Simulation summary

rhombohedral TaHgHS2 in No. 160, carriers: electrons, per-atom: 0.05 by PBEsol → T_c at 0.05 e/atom electron doping 10.5 K, superconducting T_c from an anisotropic calculation with 0.05 excess electrons/atom 14.1 K, λ at an electron doping of 0.05 e/atom 1.00, logarithmic average phonon frequency ω_log at a doping of 0.05 electrons per atom 13.7 meV